Simulation summary

Compound	Symmetry	Case	Functional	Remark	Result	expt.
SiO$_2$ (ATO, 322 K, 1.6 bar)	-	pure xenon gas	VASP (rev-vdW-DF2)	-	barrier to diffusion through the crystal 0.663 RT; common logarithm of the Henry constant in mmol per gram per bar 1.67	-
YSn2	Cmcm	(021) surface	DFT (PBE)	-	surface energy 0.84 J/m2	-
EuZn$_2$As$_2$	P$\bar{3}$m1, trigonal	face: (0 0 1)	PET-OMat, on slabs that it relaxed and DFT didn't	-	average surface energy of the equilibrium crystal shape from slabs relaxed only with a machine-learning potential 0.38 J/m2; Wulff area fraction of the predominant crystal form, from slabs optimized solely with a machine-learned interatomic potential 83 %; flatness of the Wulff polyhedron from surface slabs optimised solely by an ML potential 1.06; equilibrium crystal shape (ECS) elongation from MLIP-only slab relaxations 1; Wulff particle sphericity Ψ (slabs relaxed by MLFF only) 0.84; {001} area fraction of the Wulff shape (slabs relaxed by MLIP only) 17 %	-
CaThGe$_3$	Pmmn, orthorhombic	-	r2SCAN meta-GGA	-	formation energy -0.68 eV per atom	-
CuAlO$_2$–CuGaO$_2$ alloy (20% CuGaO$_2$) doped with Mg to 10^20.7 cm⁻³, grown at 1100 °C, anion share 0.6, copper share 1 and a hydrogen partial pressure of 10^−0.5 bar, with a post-growth anneal at 550 °C	-	-	our DFT code (r2SCAN)	hydrogen from H2 or its compound with the anion, whichever gives it the lower chemical potential	log10 of the free hole concentration p in cm⁻³ 19.63; log10 of the compensating charge density in cm⁻³ 14.13; thermodynamic supersaturation -0.667 eV	-
Bi(IO$_3$)$_2$Br	C2, monoclinic	-	r2SCAN meta-GGA	-	electron effective mass m* 0.99 m0	-
ScPtGa	Pnma	-	r2SCAN meta-GGA	-	V/N 17.3 Å3/atom	-
MgGa$_2$Se$_4$	P$\bar{4}$2m, tetragonal	-	HSE06+D3	-	V/N 24.2 Å3/atom	-
TiN (B$_1$) system at a degree of N richness of 0.5	-	-	DFT (PBE)	-	average work function Φ$_{avg}$ 2.89 eV; spread of the work function Φ 0 meV; average surface stress 3.98 N/m	-
YAlO$_3$	R$\bar{3}$c, rhombohedral	gap: HSE06, wavelength: 589, thickness: 500	an independent-particle absorption spectrum (r2SCAN, shifted to HSE06's gap)	-	calculated offset of the absorption edge above E$_g$ 0.45 eV; refractive index n (λ = 589 nm) 1.95; Δn(589 nm) 0.046	YAlO3 (Pnma): refractive index = 1.95 (single crystal, at 370 nm, Ce-activated), size of the birefringence = 0.017 (single crystal, at 589 nm)
BaNiRuP$_2$	P4/nmm, tetragonal	-	r2SCAN+rVV10	-	formation energy -0.98 eV per atom	-
BaCaSiS$_4$	Pnma, orthorhombic	-	r2SCAN meta-GGA	-	D$_{calc}$ 2.93 g/cc; E$_{hull}$ (compound itself excluded from the hull) 23 meV per atom; cohesive energy of the solid 4.76 eV per atom	-